B11 TiCu; HSE12s; theoretical band gap: 0.00 eV